| Formula | Case | Functional | Remark | log10(net TOF / s⁻¹) at 150 °C, without competing reactions | log10(net TOF / s⁻¹) at 250 °C, without competing reactions | log10(net TOF / s⁻¹) at 350 °C, without competing reactions | log10(net TOF / s⁻¹) at 450 °C, without competing reactions |
|---|---|---|---|---|---|---|---|
| methylated amorphous SiO2 (a model of SiOCH), with 2.8 Si-CH3 and 1.4 OH per nm² | reaction Ru(cymene)(chd) → Ru(cymene)* + chd (Ru(cymene)(chd) = (1,3-cyclohexadiene)(p-cymene)ruthenium), 1.45 nm² cell, gas at 10 Pa | transition-state theory on r²SCAN+rVV10 | this method missed its lab check on sticking probabilities; a higher saddle may lie on the way; a lower path may exist; an upper limit; one patch of a glass that a learned potential made; the slab may have a lower form; with estimated vibrations | -37.4 | -30.9 | -26.4 | -23.2 |